Computed values

Formula & Symmetry & System & Functional & Result & lab value \\
\hline
zincblende CdTe & F$\bar{4}$3m, cubic & +3% equibiaxial strain in (001), other strain components zero & PBEsol & calculated energy gap 0.41 eV & unstrained CdTe (F-43m): band gap = 1.47 eV (direct) \\
MoB & Cmcm & on the lattice of NbB & r2SCAN & lowest Γ-point phonon frequency excluding acoustic modes (imaginary reported as negative) 146.1 1/cm & - \\